Simulation summary

| compound | system | functional | remark | adsorption energy (negative if bound) [eV] |
|---|---|---|---|---|
| C2H6 on fluorinated m-HfO2(001) (7.6 bridging F/nm²) | coverage 0.95 per nm², intact | HSE06-D3//r2SCAN+rVV10 | not checked against measurements; one of several forms of this termination; the surface is metastable, as it has a lower form | -0.41 |